Simulation summary

## BN in P6̄m2, freestanding sheet, 4 layers
rev-vdW-DF2 results
cleavage energy: 0.39 J/m²